First-principles data

Q: What does PBEsol give for tetragonal Al2CuNi3 in P4/mmm?
A: The average volume per atom is 11.4 A^3/atom.

Q: What does PBEsol give for orthorhombic Ag3Cu4 in Fmmm?
A: The average volume per atom is 13.7 A^3/atom.

Q: What does PBEsol give for rhombohedral Au4In2Sb in R-3m?
A: The average volume per atom is 21.3 A^3/atom.

Task: estimate the PBEsol result for tetragonal Cd3LaMgSr3 in I4/mmm.
Answer: average volume per atom 31.2 A^3/atom